We ran r²SCAN on As_Si at the perfect screw dislocation in cubic silicon in Fd-3m (Burgers vector 1/2⟨110⟩, line along ⟨110⟩, core structure: glide set, reconstructed with a double period, one defect per 15.4 Å of line) and found that its dNN(As), bulk, q = +1 is 2.42 Å and its Löwdin atomic charge on As in the bulk (q = +1) is 0.04 e.

We ran r²SCAN on an O atom (bonded to 3 In; 2.66 Å from the defect) at interstitial H (charge +1; as a hydroxyl; nearest metals Zn at 2.5 Å, In at 2.6 Å, In at 2.6 Å, In at 3.0 Å and Zn at 3.2 Å) in amorphous In-Zn oxide (In:Zn = 5:1) (remark: not checked against measurements; a learned potential made the glass; without the cell's charged background, about 0.2 eV higher per unit of positive charge; with the core hole its sign may differ) and found that its O 1s XPS binding energy shift (initial-state approximation) referenced to the mean of all O sites in the defect-free film is -0.04 eV and its initial-state O 1s core-level binding energy shift relative to the same atom in the defect-free structure is 0.15 eV.

When the germanium–lanthanum complex (Ge_Al–La_Al) in corundum (alumina) (charge +2, spin 1/2, about C1 symmetry, nucleus: Al with 6 O at 1.78 to 2.03 Å, 1.99 Å from the atom with the most spin) is calculated with r²SCAN on HSE06 geometries (remark: the isotropic part lacks core polarization), the isotropic component of the aluminum-27 hyperfine interaction is -11.5 MHz and the axial part b of the aluminum-27 hyperfine interaction (A∥ = A_iso + 2b) is 0.62 MHz.

When W on Ga's site with added H near the interface of amorphous Al2O3 on β-Ga2O3(-201) (7.0 Å into the β-Ga2O3 from interface 1) is calculated with HSE06 (remark: one site in one model; the passivant doesn't stay bonded at the defect; its depth differs with its charge; this method missed its lab check), the Fermi-contact term A_iso for W-183, atom of highest spin density, q = +1 is -145.4 MHz.

We ran LAK on r²SCAN geometries on an O atom (bonded to 4 Zn; 2.86 Å from the defect) at interstitial H (charge -1; as H on metal; nearest metals Zn at 1.6 Å, Zn at 1.7 Å, Zn at 2.8 Å, Zn at 3.1 Å and Zn at 3.2 Å) in Ga-Zn-O in the amorphous phase (Ga:Zn at. ratio 1:5) (remark: such values missed their lab check; a learned potential made the glass; usually not the lowest form at this charge; includes a lasting rearrangement of the glass) and found that its ¹⁷O NMR quadrupolar coupling parameter C_Q is -1.56 MHz.

When the reaction O-H* + SiH2(NEt2)2 → O-SiH2(NEt2)* + HNEt2 (first ligand exchange) on monoclinic HfO₂(-111) surface, hydroxylated to 2.3 terminal OH nm⁻² and 2.3 bridging OH nm⁻², with 2.3 H₂O nm⁻² (1.31 nm² supercell) is calculated with ωB97M-V//r²SCAN+rVV10 (remark: not checked against measurements), the binding energy before reaction (negative if bound) is -1.14 eV and the reaction energy from separated reactants to separated products, best site found is -1.35 eV.

We ran HSE06+rVV10 on r²SCAN+rVV10 geometries on Zr adatom on a free-standing GaSe monolayer containing a single top-layer Se vacancy (remark: not checked against measurements; a trap on the path costs more to leave; from below, a trap on the path costs more to leave; assumes that the spin changes freely) and found that its out-of-plane diffusion barrier across the sheet from the top side, from the landing site is 2.18 eV and its through-layer migration barrier for an atom landing on the lower face, relative to its landing site is 0.18 eV.

When Si₂H₆ adsorbed on Cl-precovered (9.2 nm⁻²) Si-terminated TaSi₂(10-12) (supercell area of 1.53 nm²) is calculated with RPBE//rev-vdW-DF2 (remark: the same calculation in rev-vdW-DF2 missed its lab check on clean surfaces; the surface itself rearranges; the layer rearranges into a lower form than its reference; it may split as it lands; an adsorbate has partly split; may include a further rebuilding of the surface; the layer is metastable; it binds differently on the clean surface), the change in adsorption energy relative to the clean surface (positive = weaker binding) is 0.62 eV.